Simulation summary

HSE12s gives V2Ti3N4(001) (C2/m, monoclinic) (thickness t = 12.4 Å) a WF of 3.95 eV.
HSE06 gives the (10-10) surface of Hf6AuAs2 (P-62m) (12.8 Å film) a WF of 4.00 eV.
vdW-DF gives CoCaSb2(101) (P4/nmm, tetragonal) (thickness t = 7.8 Å) (remark: doubtful) a WF of 4.05 eV.
optB88-vdW predicts that PdVNb6(100) (I4/mmm, tetragonal) (thickness t = 11.4 Å) has a WF of 4.58 eV.
rev-vdW-DF2 gives PdIrRu(11-20) (P3m1, trigonal) (thickness t = 8.1 Å) a WF of 5.00 eV.
HSE06 gives the (100) surface of TiIrAl2 (I-4m2) (7.8 Å film) a WF of 4.37 eV.
HSE06 gives CaBaSb(100) (P4/nmm, tetragonal) (thickness t = 9.9 Å) a WF of 2.74 eV.
LDA predicts that AgAuMn(110) (I4mm, tetragonal) (thickness t = 4.7 Å) has a WF of 4.82 eV.
HSE06 predicts that the (010) surface of Ta5Mo (Cmmm) (13.8 Å film) has a WF of 4.93 eV.
vdW-DF-C09 predicts that Sc4GeS3(100) (I4/mmm, tetragonal) (thickness t = 13.1 Å) has a WF of 3.24 eV.
LDA+U predicts that a (10-10) slab of InLaSr (thickness: approx. 10 Å) has a WF of 3.41 eV.
PBEsol gives a chlorine atom occupying a selenium lattice site in a sheet of tantalum(IV) selenide (1/24 substitution) a WF of 5.39 eV.